HSE06 on r2SCAN geometries predicts that an O atom (bonded to 1 In, 1 Ga and 1 Zn; 2.79 Å from the defect) at interstitial H (charge -1; as H on metal; nearest metals In at 1.8 Å, In at 2.9 Å, Zn at 3.3 Å, In at 3.4 Å and Zn at 3.5 Å) in reduced-density amorphous InGaZnO4 (ρ = 5.24 g cm⁻³) (remark: such values missed their lab check; a learned potential made the glass; usually not the lowest form at this charge) has a C_Q(¹⁷O) of 6.34 MHz.